Task: estimate the PBE+D3(BJ) result for CdO (Fm-3m) (+1.5% biaxial strain in the (111) plane).
Answer: energy difference ΔE with respect to the unstrained lattice 3.515 meV atom⁻¹ and average of the two in-plane principal stresses (tension taken as positive) 2.728 GPa

Task: estimate the MACE-MPA-0 (machine-learned potential) result for hexagonal diamond Si (uniaxial strain ∥ [11-20]: +1.5%, transverse dimensions constant).
Answer: energy difference ΔE with respect to the unstrained lattice 2.258 meV atom⁻¹ and uniaxial tensile stress (negative in compression) 2.326 GPa

Q: What does WC give for O3-LiCoO2 (-2% biaxial strain parallel to (10-10))?
A: The energy difference ΔE with respect to the unstrained lattice is 6.482 meV atom⁻¹ and the average of the two in-plane principal stresses (tension taken as positive) is -6.808 GPa.

Task: estimate the revPBE result for ZnTe (F-43m) (-0.8% biaxial strain in the (001) plane).
Answer: energy difference ΔE with respect to the unstrained lattice 0.759 meV atom⁻¹ and average of the two in-plane principal stresses (tension taken as positive) -0.467 GPa

Task: estimate the DFT (PBEsol) result for Zn2STe (#156) (-3% (0001) biaxial strain, out-of-plane dimension fixed).
Answer: energy difference ΔE with respect to the unstrained lattice 22.24 meV atom⁻¹ and average of the two in-plane principal stresses (tension taken as positive) -4.855 GPa

Task: estimate the PET-MAD-S 1.6 (machine-learned potential) result for 1T-LiTiS2 (P-3m1) (-0.8% biaxial strain in the (11-20) plane).
Answer: energy difference ΔE with respect to the unstrained lattice 0.979 meV atom⁻¹ and average of the two in-plane principal stresses (tension taken as positive) -1.235 GPa

Task: estimate the PET-MAD-S 1.6 (machine-learned potential) result for MgGeN2 (#160) (+2.4% (0001) biaxial strain, out-of-plane dimension fixed).
Answer: energy difference ΔE with respect to the unstrained lattice 14.74 meV atom⁻¹ and average of the two in-plane principal stresses (tension taken as positive) 7.769 GPa

Q: What does MACE-MPA-0 (machine-learned potential) give for CaGaSiH (P3m1) (+1.5% biaxial strain in the (0001) plane)?
A: The energy difference ΔE with respect to the unstrained lattice is 3.487 meV atom⁻¹ and the average of the two in-plane principal stresses (tension taken as positive) is 2.145 GPa.

Q: What does DFT (PBE) give for GaBP2 (#160) (uniaxial [11-20] strain of +3%)?
A: The energy difference ΔE with respect to the unstrained lattice is 7.680 meV atom⁻¹ and the uniaxial tensile stress (negative in compression) is 4.949 GPa.

Task: estimate the Tersoff (force field) result for the zinc oxide ZnO (#216) (uniaxial strain ∥ [110]: +2.4%, transverse dimensions constant).
Answer: energy difference ΔE with respect to the unstrained lattice 3.895 meV atom⁻¹ and uniaxial tensile stress (negative in compression) 4.155 GPa

Task: estimate the DFT (PBEsol) result for rock-salt CaSe (uniaxial strain ∥ [001]: +3%, transverse dimensions constant).
Answer: energy difference ΔE with respect to the unstrained lattice 6.926 meV atom⁻¹ and uniaxial tensile stress (negative in compression) 2.986 GPa

Q: What does PET-OMat-S (machine-learned potential) give for cubic AlAs (uniaxial [111] strain of -1%)?
A: The energy difference ΔE with respect to the unstrained lattice is 0.885 meV atom⁻¹ and the uniaxial tensile stress (negative in compression) is -1.216 GPa.

Task: estimate the GFN1-xTB (tight binding) result for w-InN (+2.4% biaxial strain parallel to (0001)).
Answer: energy difference ΔE with respect to the unstrained lattice 8.055 meV atom⁻¹ and average of the two in-plane principal stresses (tension taken as positive) 3.011 GPa

Task: estimate the DFT-LDA result for cubic CdTe (-1% biaxial strain parallel to (001)).
Answer: energy difference ΔE with respect to the unstrained lattice 0.942 meV atom⁻¹ and average of the two in-plane principal stresses (tension taken as positive) -0.464 GPa

Q: What does DFT-LDA give for rock-salt CaS (Fm-3m) (+1.6% biaxial strain in the (111) plane)?
A: The energy difference ΔE with respect to the unstrained lattice is 4.093 meV atom⁻¹ and the average of the two in-plane principal stresses (tension taken as positive) is 1.917 GPa.

Q: What does PET-OMAD-S+D3(BJ) (machine-learned potential) give for antiperovskite Sr3NSb (Pm-3m) (+0.8% biaxial strain in the (111) plane)?
A: The energy difference ΔE with respect to the unstrained lattice is 1.296 meV atom⁻¹ and the average of the two in-plane principal stresses (tension taken as positive) is 0.990 GPa.

Task: estimate the DFT (PBEsol) result for B6P (#166) (+2.4% (0001) biaxial strain, out-of-plane dimension fixed).
Answer: energy difference ΔE with respect to the unstrained lattice 15.56 meV atom⁻¹ and average of the two in-plane principal stresses (tension taken as positive) 12.42 GPa

Task: estimate the GFN1-xTB (tight binding) result for B2NP (#122) (+1.5% (110) biaxial strain, out-of-plane dimension fixed).
Answer: energy difference ΔE with respect to the unstrained lattice 7.417 meV atom⁻¹ and average of the two in-plane principal stresses (tension taken as positive) 8.829 GPa

Q: What does AM05+U give for MgZnO2 (P4/mmm) (+1.5% shear strain between [001] and [100])?
A: The energy difference ΔE with respect to the unstrained lattice is 0.788 meV atom⁻¹ and the shear component of the stress tensor is 1.852 GPa.

Q: What does Stillinger-Weber (force field) give for Cd2SSe (P-4m2) (-2.4% biaxial strain in the (001) plane)?
A: The energy difference ΔE with respect to the unstrained lattice is 10.40 meV atom⁻¹ and the average of the two in-plane principal stresses (tension taken as positive) is -2.721 GPa.

Task: estimate the PW91 result for antifluorite Na2S (Fm-3m) (-1.5% biaxial strain in the (110) plane).
Answer: energy difference ΔE with respect to the unstrained lattice 2.470 meV atom⁻¹ and average of the two in-plane principal stresses (tension taken as positive) -0.912 GPa

Task: estimate the PET-OMat-S (machine-learned potential) result for the sodium indium oxide NaInO2 (#166) (uniaxial [0001] strain of +0.5%).
Answer: energy difference ΔE with respect to the unstrained lattice 0.129 meV atom⁻¹ and uniaxial tensile stress (negative in compression) 0.616 GPa

Q: What does r2SCAN meta-GGA give for the potassium tantalum oxide KTaO3 (#221) (-1% biaxial strain parallel to (001))?
A: The energy difference ΔE with respect to the unstrained lattice is 4.527 meV atom⁻¹ and the average of the two in-plane principal stresses (tension taken as positive) is -5.463 GPa.

Task: estimate the AM05 result for the barium copper sulfide BaCu2S2 (#139) (+2% biaxial strain parallel to (001)).
Answer: energy difference ΔE with respect to the unstrained lattice 5.579 meV atom⁻¹ and average of the two in-plane principal stresses (tension taken as positive) 2.303 GPa

Q: What does PET-MAD-S 1.6+D3(BJ) (machine-learned potential) give for delafossite AgInO2 (-1% biaxial strain parallel to (0001))?
A: The energy difference ΔE with respect to the unstrained lattice is 1.865 meV atom⁻¹ and the average of the two in-plane principal stresses (tension taken as positive) is -2.092 GPa.

Task: estimate the DFT (PBE) result for hexagonal ZnS (uniaxial [0001] strain of +2.4%).
Answer: energy difference ΔE with respect to the unstrained lattice 4.142 meV atom⁻¹ and uniaxial tensile stress (negative in compression) 2.800 GPa

Task: estimate the DFT (PBEsol) result for fluorite CaF2 (-0.5% biaxial strain parallel to (001)).
Answer: energy difference ΔE with respect to the unstrained lattice 0.630 meV atom⁻¹ and average of the two in-plane principal stresses (tension taken as positive) -0.944 GPa

Task: estimate the DFT (PBE) result for alpha-GeTe (R3m) (-3% uniaxial strain along [1-100], other dimensions held).
Answer: energy difference ΔE with respect to the unstrained lattice 6.987 meV atom⁻¹ and uniaxial tensile stress (negative in compression) -2.608 GPa

Q: What does WC give for zinc-blende AlP (F-43m) (-1.6% biaxial strain in the (110) plane)?
A: The energy difference ΔE with respect to the unstrained lattice is 5.832 meV atom⁻¹ and the average of the two in-plane principal stresses (tension taken as positive) is -2.825 GPa.

Task: estimate the MACE-MPA-0 (machine-learned potential) result for D022 VAl3 (#139) (+3% biaxial strain parallel to (001)).
Answer: energy difference ΔE with respect to the unstrained lattice 19.77 meV atom⁻¹ and average of the two in-plane principal stresses (tension taken as positive) 6.816 GPa

Q: What does Vashishta (force field) give for zinc-blende InP (F-43m) (+1.2% uniaxial strain along [110])?
A: The energy difference ΔE with respect to the unstrained lattice is 0.929 meV atom⁻¹ and the uniaxial tensile stress (negative in compression) is 0.979 GPa.

Q: What does PBE+rVV10L give for AlBNAs (#160) (uniaxial [0001] strain of -2%)?
A: The energy difference ΔE with respect to the unstrained lattice is 5.409 meV atom⁻¹ and the uniaxial tensile stress (negative in compression) is -6.853 GPa.